First-principles data

At the r2SCAN+rVV10 level, the HfSi2(101)/Na(110) interface shows an interfacial distance of 1.92 Å. According to r2SCAN+rVV10 with HSE06 band edges, P21/c Ag2SiS3(10-1) on P-3m1 La2O3(0001) has a hole barrier from Ag2SiS3 into La2O3 of 0.89 eV and an electron barrier from La2O3 into Ag2SiS3 of -1.88 eV. According to r2SCAN with HSE06 band edges, a film of Sc3RuC4 on In2AsP(110) (remark: this method failed its lab check) has a barrier height Φ_Bn of -0.55 eV and a barrier height Φ_Bp of 1.30 eV. At the r²SCAN level, amorphous Ga0.6Sr0.4O1.3 on top of GaN (remark: a learned potential made the glass) shows a ρ (insulator) of 4.605 g/cc and an electronic contribution to the insulator's dielectric constant of 3.148. At the r2SCAN with hybrid band edges level, amorphous Ga0.9Sc0.1O1.5 on top of GaN (remark: a learned potential made the glass) shows a hole barrier height of 1.101 eV. According to r²SCAN, N_Si at the Er3Si5(11-21)/Si(001) interface (1.69×10¹⁴ per cm²) (remark: another sort of site lies lower; a lone dopant may differ; an idealized interface; this method failed its lab check) has a change in n-type Schottky barrier height (doped − undoped) of -0.03 eV. According to r2SCAN+rVV10, AlAs(110) on top of HgI2(001) has a work of separation of 0.45 J/m^2, a shortest film–substrate distance of 2.53 Å and an interface dipole barrier of 0.23 eV. According to r2SCAN+rVV10, YPd3(111) on top of Mg2Si(111) (remark: this method failed a lab check: work of separation) has a work of separation of 1.88 J/m^2. At the r2SCAN with HSE06 band edges level, a film of Ti5Ge3 on AlGaN2(10-10) (remark: this method failed its lab check) shows a barrier height Φ_Bn of 1.68 eV and a barrier height Φ_Bp of 2.50 eV. At the r2SCAN+rVV10 level, Y3TaO7(010) on top of hexagonal GaN(11-20) shows a work of separation of 1.33 J/m^2, a shortest film–substrate distance of 1.83 Å and an interface dipole barrier of -0.26 eV. At the r2SCAN+rVV10 with HSE06 band edges level, a HfNI/MoSe2 van der Waals heterostructure shows an electron barrier from MoSe2 into HfNI of -0.049 eV. At the r2SCAN+rVV10 level, Pm-3m ZrRu(111) on Pnma InSbS3(001) (remark: this method failed a lab check: work of separation) shows a work of separation of 2.92 J/m^2.